formula  space group  case  theory  result
VSbSe4  C2/m  -  r2SCAN+rVV10  bulk modulus divided by modulus of rigidity 1.68; compressional wave velocity 3.38 km s⁻¹; speed of sound (transverse waves) 1.95 km s⁻¹; v_m 2.16 km s⁻¹; Debye temperature 222 K; minimum lattice thermal conductivity 0.48 W m⁻¹ K⁻¹
K3Ta2MoO9  No. 12  -  HSE06  calculated minimum direct band gap 0.94 eV
TiV4Ru5  P4/mmm  99Ru Mössbauer spectrum  r2SCAN  ⟨δ⟩ relative to Ru metal 0.06 mm/s
TlCuZrTeS2  No. 63  -  r2SCAN+rVV10  electric field gradient V_zz at S 2.95 ×10²¹ V/m²; quadrupole asymmetry parameter for sulfur 0.30; S quadrupolar coupling constant C_Q (absolute value) 4.96 MHz; highest S NQR frequency 2.51 MHz
MgNi2Fe3Sb(PO4)6  No. 1  -  r2SCAN+U  average Mg Bader charge 1.78 e; average Ni Bader charge 1.46 e; average Fe Bader charge 1.73 e; average Sb Bader charge 3.24 e; average P Bader charge 3.89 e; average O Bader charge -1.52 e
Tl3ICl2  No. 71  -  r2SCAN+rVV10  thallium 6s occupation number per atom 1.9; occupied Tl 6s band center relative to the valence band maximum -4.13 eV; thallium 6p occupation number per atom 0.8; iodine 5p occupation number per atom 5.2; occupied I 5p band center relative to the valence band maximum -1.83 eV; chlorine 3p occupation number per atom 5.4
Y3Co2Si7  Cmmm  -  r2SCAN  free-carrier plasma frequency 4.09 eV; Fermi velocity v_F (rms) 4.80 ×10⁵ m/s; product of resistivity and mean free path 14.9 ×10⁻¹⁶ Ω m²; lowest Drude plasma frequency 2.48 eV; max. plasma freq. 4.98 eV; ρλ along the most favorable axis 10.3 ×10⁻¹⁶ Ω m²
Ba4In2P  No. 139  -  r2SCAN  mean atomic volume 38.3 Å^3/atom
Na2CrRh2Se6  No. 12  -  HSE06  calculated band gap 0.00 eV
NiAs-type BaO  P63/mmc  -  r2SCAN  barium 5p occupation number per atom 5.9; occupied Ba 5p band center relative to the valence band maximum -11.05 eV; oxygen 2p occupation number per atom 5.4; occupied O 2p band center relative to the valence band maximum -0.93 eV
K3AlF6  Fm-3m  -  r2SCAN  potassium 3p occupation number per atom 6.0; occupied K 3p band center relative to the valence band maximum -9.81 eV; aluminum 3p occupation number per atom 0.5; occupied Al 3p band center relative to the valence band maximum -2.51 eV; fluorine 2p occupation number per atom 5.8; occupied F 2p band center relative to the valence band maximum -1.23 eV
PdVSe5  No. 63  -  r2SCAN+rVV10  total magnetic moment per atom 0.00 μB per atom